Calculated properties

As$_{2}$Se$_{3}$ in non-crystalline form, reaction As-Se + H2 → As-H + H-Se of one molecule with one As-Se bond, at one 2.44 Å bond picked for a low transition state, with the attacked As bonded to 3 Se, and the leaving Se to 2 As at an angle of 84° to the bond, before the molecule comes / r²SCAN+rVV10 (remark: a learned potential made the glass) / partial charge of the attacked arsenic from Bader analysis: 0.56 e / net Bader charge on the departing Se: -0.36 e